doubly H-occupied O vacancy in amorphous indium gallium zinc oxide (In:Ga:Zn = 1:3:2), 7 electron-trapping sites sampled, Fermi level at the CBM by HSE06 (relaxed in HSE06) (remark: a learned potential made the glass; not checked against measurements) → share of sites whose stable charge is +2 100 %
V_O in amorphous In-Ga-O (In:Ga = 1:1 at. ratio), 32 electron-trapping sites sampled, Fermi level at the CBM by HISS (remark: a learned potential made the glass; not checked against measurements) → share of sites whose stable charge is +2 50 %, share of sites whose stable charge is 0 50 %
O vacancy binding two H atoms in amorphous In-Ga-O (In:Ga = 1:2), 8 electron-trapping sites sampled, Fermi level at the CBM by DFT (r2SCAN) (remark: a learned potential made the glass; not checked against measurements) → share of sites whose stable charge is +2 100 %
an O vacancy holding two H in amorphous In-Ga-Zn oxide (In:Ga:Zn = 3:1:1), 8 sampled sites that can trap electrons, Fermi level at the conduction band minimum by DD-PBE0 (remark: a learned potential made the glass; not checked against measurements) → share of sites whose stable charge is +2 100 %
an O vacancy in amorphous In-Ga-Zn oxide (In:Ga:Zn = 3:1:2), 25 sampled sites that can trap electrons, Fermi level at the conduction band minimum by DFT (r2SCAN) (remark: a learned potential made the glass; not checked against measurements) → share of sites whose stable charge is +2 96 %, share of sites whose stable charge is 0 4 %
doubly H-occupied O vacancy in amorphous indium gallium zinc oxide (In:Ga:Zn = 10:1:1), 7 electron-trapping sites sampled, Fermi level at the CBM by DFT (r2SCAN) (remark: a learned potential made the glass; not checked against measurements) → share of sites whose stable charge is +2 100 %
O vacancy binding two H atoms in amorphous In-Zn-O (In:Zn = 1:5), 6 electron-trapping sites sampled, Fermi level at the CBM by DFT (r2SCAN) (remark: a learned potential made the glass; not checked against measurements) → share of sites whose stable charge is +2 100 %
V_O in amorphous In-Zn-O (In:Zn = 1:1 at. ratio), 26 electron-trapping sites sampled, Fermi level at the CBM by DFT (r2SCAN) (remark: a learned potential made the glass; not checked against measurements) → share of sites whose stable charge is +2 92 %, share of sites whose stable charge is 0 8 %
O vacancy binding two H atoms in amorphous In-Ga-O (In:Ga = 2:1), 8 electron-trapping sites sampled, Fermi level at the CBM by HISS (remark: a learned potential made the glass; not checked against measurements) → share of sites whose stable charge is +2 100 %
doubly H-occupied O vacancy in amorphous indium gallium zinc oxide (In:Ga:Zn = 4:1:1), 7 electron-trapping sites sampled, Fermi level at the CBM by hybrid DFT (HSE06) (remark: a learned potential made the glass; not checked against measurements) → share of sites whose stable charge is +2 100 %
an O vacancy in amorphous In-Zn oxide (In:Zn = 5:1), 21 sampled sites that can trap electrons, Fermi level at the conduction band minimum by hybrid DFT (HSE06) (remark: a learned potential made the glass; not checked against measurements) → share of sites whose stable charge is +2 86 %, share of sites whose stable charge is 0 14 %
oxygen vacancy in 2:1:1 amorphous In-Ga-Zn oxide (In:Ga:Zn cation ratio), 32 electron-trapping sites sampled, Fermi level at the CBM by DFT (r2SCAN) (remark: a learned potential made the glass; not checked against measurements) → share of sites whose stable charge is +2 94 %, share of sites whose stable charge is 0 6 %